F5 Mg1 Sb1 (C2/c, monoclinic)
functional: r²SCAN+rVV10
hole self-trapping energy: 1.558 eV
depth of the self-trapped hole's level: 3.57 eV